First-principles data

formula; case; method; remark; result
InGaZnO4 in a low-density amorphous state at 5.53 g/cm³; "O atom (bonded to 1 In and 2 Ga; 3.01 Å from the defect) at an O vacancy (charge +2; the missing O was bonded to 1 In, 1 Ga and 1 Zn; nearest metals Ga at 2.0 Å, Zn at 2.1 Å, In at 2.3 Å, Ga at 2.6 Å and Ga at 3.3 Å)"; LAK on r2SCAN geometries; "such values missed their lab check; a learned potential made the glass; includes a lasting rearrangement of the glass"; ¹⁷O quadrupole coupling C_Q (eQV_zz/h) 5.60 MHz
amorphous InGaZnO_x (In/Ga/Zn molar ratio 4/2/3); "O atom (bonded to 2 In and 1 Zn; 2.85 Å from the defect) at an O vacancy holding one H (charge +1; as H on metal; the missing O was bonded to 2 In and 2 Zn; nearest metals In at 2.0 Å, Zn at 2.2 Å, In at 2.3 Å, Zn at 2.6 Å and In at 3.4 Å)"; r2SCAN; "such values missed their lab check; a learned potential made the glass"; "¹⁷O quadrupole coupling C_Q (eQV_zz/h) 6.01 MHz; EFG asymmetry parameter η 0.21"
amorphous InGaZnO_x (In/Ga/Zn molar ratio 1/2/1); O atom (bonded to 1 In and 2 Ga at 1.84 to 2.14 Å), undefected host, quenched structure no. 3; HSE06 on r2SCAN geometries; "such values missed their lab check; a learned potential made the glass"; ¹⁷O quadrupole coupling C_Q (eQV_zz/h) 5.02 MHz
amorphous InGaZnO_x (In/Ga/Zn molar ratio 1/3/6); "O atom (bonded to 1 Ga and 3 Zn; 3.16 Å from the defect) at an O vacancy (charge +2; the missing O was bonded to 1 Ga and 3 Zn; nearest metals Zn at 1.9 Å, Zn at 2.4 Å, Ga at 2.8 Å, Zn at 3.0 Å and Zn at 3.1 Å)"; r2SCAN; "such values missed their lab check; a learned potential made the glass"; "¹⁷O quadrupole coupling C_Q (eQV_zz/h) 1.59 MHz; EFG asymmetry parameter η 0.85"
amorphous In-Ga-Zn oxide (In:Ga:Zn = 10:1:1); "O atom (bonded to 3 In; 3.19 Å from the defect) at interstitial H (charge +1; as a hydroxyl; nearest metals In at 2.6 Å, In at 2.6 Å, In at 3.0 Å, In at 3.1 Å and In at 3.2 Å)"; HSE06 on r2SCAN geometries; "such values missed their lab check; a learned potential made the glass; includes a lasting rearrangement of the glass"; ¹⁷O quadrupole coupling C_Q (eQV_zz/h) -4.38 MHz
amorphous InGaZnO_x (In/Ga/Zn molar ratio 1/3/2); "O atom (bonded to 2 Ga and 1 Zn; 3.23 Å from the defect) at interstitial H (charge -1; as H on metal; nearest metals Zn at 1.6 Å, Ga at 1.8 Å, Zn at 2.8 Å, Zn at 2.9 Å and Ga at 2.9 Å)"; r2SCAN; "such values missed their lab check; a learned potential made the glass; usually not the lowest form at this charge"; "¹⁷O quadrupole coupling C_Q (eQV_zz/h) 4.92 MHz; EFG asymmetry parameter η 0.72"